r2SCAN+rVV10 with HSE06 band edges gives an interstitial C atom in monoclinic arsenic(III) selenide in P2₁/c, #14 (under the most favourable growth conditions for the dopant, Δμ_C = 0 eV relative to the elemental phase) (remark: a lower state may be missing; an unsure finite-size correction; not checked against measurements) a defect formation energy of the +4 charge state for E_F at the valence band edge of 2.95 eV.